DFT results

Formula, Symmetry, Functional, Volume [Å³ per atom]
BaSrHf2O6, P4/mmm, PET-MAD-S 1.6+D3(BJ) (machine-learned potential), 14